Calculated properties

Compound, Symmetry, Method, Result
K2MnNp2Se6, C2/m, r²SCAN+rVV10, principal component of the electric field gradient at the potassium site -1.54 ×10²¹ V/m²; ηQ(K) 0.02; K NQCC (absolute value) 2.25 MHz; position of the highest-frequency peak in the potassium NQR spectrum 1.12 MHz; principal component of the electric field gradient at the manganese site -1.05 ×10²¹ V/m²; ηQ(Mn) 0.77
trigonal ordered ScMg0.5Zn1.5, P-3m1, r2SCAN, minimum scandium–zinc bond distance d_min 2.79 angstrom; minimum magnesium–zinc bond distance d_min 2.87 angstrom
monoclinic Pm4N2S3, C2/m, r²SCAN shifted to the HSE06 gap, zero-frequency electronic refractive index 2.44; high-frequency dielectric constant ε∞ 5.98; 589 nm refractive index 2.62; static electronic birefringence 0.044; Δn at 589 nm 0.035; direct absorption onset at α = 1 μm⁻¹ 2.97 eV
orthorhombic metaboric acid (H3B3O6), -, r²SCAN+rVV10, mean Bader charge on hydrogen atoms 0.66 e; mean Bader charge on boron atoms 2.43 e; mean Bader charge on oxygen atoms -1.55 e
cubic Ca3PI3, I4_132, r²SCAN+rVV10, E above hull 0.0 meV atom⁻¹; cohesive energy (E_coh) 3.84 eV/atom; mass density 3.83 g/cm^3; SOC-corrected formation energy -1.745 eV/atom
tetragonal Ca2LaMg, I4/mmm, r2SCAN, second-order elastic constant C11 47.8 GPa; second-order elastic constant C12 7.3 GPa; second-order elastic constant C13 18.9 GPa; second-order elastic constant C33 31.0 GPa; second-order elastic constant C44 23.7 GPa; second-order elastic constant C66 14.2 GPa
monoclinic Li2CdUSe4, P2/m, r2SCAN, average volume per atom 22.9 Å³ per atom
tetragonal Y2CoGa8, P4/mmm, r2SCAN, unscreened free-carrier plasma energy ħω_p 5.10 eV; minimum unscreened plasma energy over polarizations 3.25 eV; lowest-energy plasmon 14.62 eV; plasmonic quality factor −ε1/ε2 at 633 nm 0.17; absorptance averaged over the solar spectrum in the opaque limit 35 %; daylight transmittance of a 10 nm film 15 %
triclinic C9H8F7NSi, P-1, r²SCAN+rVV10, average volume per atom 10.2 Å³ per atom
monoclinic MnSn2F6, C2/c, r²SCAN+U shifted to the HSE06 gap, zero-frequency electronic refractive index 1.67; high-frequency dielectric constant ε∞ 2.78; 589 nm refractive index 1.70; static electronic birefringence 0.031; Δn at 589 nm 0.040; Abbe number 26
Rb2TiSeS2, Cmcm, r²SCAN+rVV10, S NQCC (absolute value) 3.25 MHz; position of the highest-frequency peak in the sulfur NQR spectrum 1.81 MHz
rhombohedral La2GeTe, R3m, r²SCAN+rVV10, minimum lanthanum–germanium bond distance d_min 3.06 angstrom; minimum lanthanum–tellurium bond distance d_min 3.34 angstrom
monoclinic Mn(BF4)2, C2/m, r²SCAN+U+rVV10, Curie-Weiss temperature θCW -1.2 K
trigonal FrK2Br3, P-3m1, r²SCAN+rVV10, average volume per atom 39.4 Å³ per atom
TlCa2PuCl8, P2/m, r²SCAN+rVV10 shifted to the HSE06 gap, zero-frequency electronic refractive index 1.70; high-frequency dielectric constant ε∞ 2.90; 589 nm refractive index 1.72; static electronic birefringence 0.029; Δn at 589 nm 0.030; Abbe number 46
orthorhombic Ti2Zn, Cmcm, r2SCAN, formation energy per atom -0.13 eV/atom
SrIrPtGe2, P4/nmm, r2SCAN, ratio of absorption cross-section to particle volume for a small sphere suspended in water at wavelengths of 400 to 700 nm 23 μm²/μm³; ratio of absorption cross-section to particle volume for a small sphere suspended in water at wavelengths of 700 to 1350 nm 5.2 μm²/μm³
rhombohedral Sc2S3, R-3, r²SCAN shifted to the HSE06 gap, calculated onset–gap separation (E_onset − E_gap) 0.48 eV; direct absorption onset at α = 10 μm⁻¹ 3.10 eV; direct contribution to the absorption coefficient at 589 nm 0.00 per μm; limiting efficiency of a 0.5-micrometre-thick solar cell based on the direct absorption spectrum 4.8 %
triclinic C24H32CuN4O6, P-1, r²SCAN+rVV10, band gap pressure coefficient 2.4 meV/GPa; calculated derivative of the band gap with respect to ln V -0.03 eV; calculated dE_g^dir/d ln V -0.43 eV; K 13.7 GPa
Ag2Pb2NpO6, C2/m, r2SCAN, magnetization 0.053 T
monoclinic K3Y2ScO6, C2/m, r²SCAN shifted to the HSE06 gap, zero-frequency electronic refractive index 1.81; high-frequency dielectric constant ε∞ 3.29; 589 nm refractive index 1.84; static electronic birefringence 0.070; Δn at 589 nm 0.075; Abbe number 42
monoclinic U2O3Br4, C2/m, HSE06, calculated Eg^dir 2.79 eV
tetragonal Ta5Ni4P4, I4/m, r2SCAN, ratio of absorption cross-section to particle volume for a small sphere suspended in water at wavelengths of 400 to 700 nm 12 μm²/μm³; ratio of absorption cross-section to particle volume for a small sphere suspended in water at wavelengths of 700 to 1350 nm 4.3 μm²/μm³
rhombohedral Na3Tl3ZnBr8, R-3m, r²SCAN+rVV10, mean Bader charge on sodium atoms 0.87 e; mean Bader charge on thallium atoms 0.67 e; mean Bader charge on zinc atoms 1.10 e; mean Bader charge on bromine atoms -0.72 e